Simulation summary

At the HSE06 (relaxed in HSE06) level, Cl_O in a-InGaZnO4 (½Cl2 and ½O2 reservoirs, electron chemical potential at the CBM, O site with Ga/Zn/In bonds of 1.86/1.97/2.21 Å in the defect-free cell) (remark: a learned potential made the glass; not checked against measurements; one site in one model; includes a lasting rearrangement of the glass) shows a formation energy (charge -1) of 3.52 eV.